Calculated properties

Crystal, Case, Method, Remark, O 1s XPS binding energy referred to the vacuum level of the surface before adsorption and calibrated to a single measured peak [eV], ΔE_B(O 1s) relative to the substrate line [eV], Initial-state component of the O 1s binding energy shift with respect to the substrate line [eV], Relaxation contribution to the O 1s chemical shift with respect to the substrate peak [eV]
"SiO₂(101) (α-cristobalite, single SiOH: 4.9 nm⁻²)", "surface O atom (bonded to Si, and to Si of the adsorbate; 0.1 Å above the adsorbate-free surface's top heavy atom) beside the adsorbed product of the step O-SiH2(NEt2)* + N2O → O-SiH(NEt2)(OH)* + N2 (earlier: SiH2(NEt2)2 binds at O-H and loses NEt2 as HNEt2), coverage 0.61 per nm²", r²SCAN ΔSCF on r²SCAN+rVV10 geometries, "its lab check passed, but had no case like this; the product may have lower forms", 537.86, -0.11, -0.12, 0.01